DFT results

crystal, symmetry, method, L* value, a*, colour coordinate b*, C*_ab
MgZn2-type Na2Ba, -, r2SCAN, 89, -3, 9, 9
Ba2YIrO6, #225, r2SCAN, 51, -5, -7, 9
Y2Ni6SiB, #166, r2SCAN, 78, 4, 4, 6
Sc4O, #221, r2SCAN, 75, -1, 8, 8
Sc3Ir2Zn, P4/mmm, r2SCAN, 76, 4, 12, 12
YbNiGa4, #63, r2SCAN, 83, 0.00, 1, 1
La2Pt3Ga5, Ibam, r2SCAN, 73, 1, 1, 1
Sn2AsSe, #166, r2SCAN+rVV10, 88, -3, 5, 6